PET-MAD-S 1.6 (machine-learned potential) predicts that As4Ga3In3Sb2 in No. 156 has a mean atomic volume of 27.7 Å^3/atom.
r²SCAN predicts that InN4ScY2 in No. 12 has a wavenumber of the lowest-lying optical phonon at the Brillouin zone centre (negative if imaginary) of 112.0 1/cm, a lattice thermal conductivity at 300 K, averaged over x, y and z of 9.942 W/(m K) and a mean phonon thermal conductivity κ_ph at 300 K, excluding phonon-isotope scattering of 9.947 W/(m K).